Task: estimate the PBE result for Ga5AlAs6 (space group No. 146).
Answer: calculated electronic band gap 0.39 eV